First-principles data

VSn$_{3}$O$_{8}$ [#71]
functional: DFT-PBEsol
remark: doubtful
average electron effective mass: 3.84 m0

Pd$_{2}$GeO$_{6}$ [#12]
functional: rVV10
average electron effective mass: 0.92 m0

Cs$_{6}$OS$_{2}$ [#164]
functional: DFT-r2SCAN
average electron effective mass: 0.44 m0

Na$_{2}$SnTeO$_{6}$ [#148]
functional: DFT-r2SCAN
average electron effective mass: 0.47 m0